| formula | space group | method | result | measured |
|---|---|---|---|---|
| RhLaMgGe₂ | I4̄m2, tetragonal | r2SCAN | density 6.899 g/cm^3; mean distance to the closest neighbouring atom 2.707 Å; unit-cell edge length a 4.208 Å; unit-cell parameter c 11.18 Å; ⟨dNN⟩ (Rh site, 4-fold coordination) 2.595 Å | - |
| AlZn₂ | P3̄m1, trigonal | r2SCAN | density 5.822 g/cm^3; mean distance to the closest neighbouring atom 2.664 Å; unit-cell edge length a 2.864 Å; unit-cell parameter c 6.336 Å; ⟨dNN⟩ (Al site, 12-fold coordination) 2.782 Å | - |
| TlAlF4 | P4/mmm | HSE06 | density 5.903 g/cm^3; mean distance to the closest neighbouring atom 1.991 Å; unit-cell edge length a 3.665 Å; unit-cell parameter c 6.439 Å; ⟨dNN⟩ (Tl site, 8-fold coordination) 2.969 Å | density 6.09 g/cm³ (tetragonal), a = 3.616, c = 6.366 Å (TlAlF4 type) |
| TaVMoP3 | Cm | r2SCAN | density 7.994 g/cm^3; mean distance to the closest neighbouring atom 2.427 Å; unit-cell edge length a 8.535 Å; length of lattice vector b 3.235 Å; unit-cell parameter c 6.464 Å; ∠(a, c) of the conventional cell 101.7 deg | - |